mTASK predicts that CdIn<sub>2</sub>S<sub>2</sub>Se<sub>2</sub> (space group C2, No. 5) has an effective mass of electrons of 0.27 m0.
AK13 predicts that Ba<sub>2</sub>MgP<sub>2</sub> (space group Cmc2<sub>1</sub>, No. 36) has an effective mass of electrons of 0.59 m0.
r2SCAN gives SrYAuS<sub>3</sub> (space group Cmcm, No. 63) (remark: doubtful) an effective mass of electrons of 0.32 m0.
PBEsol predicts that Mg<sub>2</sub>Nb<sub>2</sub>S<sub>7</sub> (space group C2/m, No. 12) has an effective mass of electrons of 0.41 m0.
HISS gives HfWO<sub>5</sub> (space group Amm2, No. 38) (remark: doubtful) an effective mass of electrons of 0.33 m0.
optPBE-vdW gives Cs<sub>2</sub>SrPb<sub>2</sub>Se<sub>4</sub> (space group C2/m, No. 12) an effective mass of electrons of 0.38 m0.
TASK gives CsC2N2Br (space group R-3m) an effective mass of electrons of 1.96 m0.
LDA gives AsSCl (space group P3m1) an effective mass of electrons of 0.46 m0.
r2SCAN predicts that RbLiSeO<sub>4</sub> (space group F-43m, No. 216) has an effective mass of electrons of 0.64 m0.
HISS predicts that Li2PbGeCl6 (space group R3) has an effective mass of electrons of 1.11 m0.
PBEsol predicts that CdZn<sub>3</sub>Te<sub>2</sub>Se<sub>2</sub> (space group Pmm2, No. 25) has an effective mass of electrons of 0.07 m0.
r2SCAN predicts that AuCuGa2O4 (space group P-6m2) has an effective mass of electrons of 0.46 m0.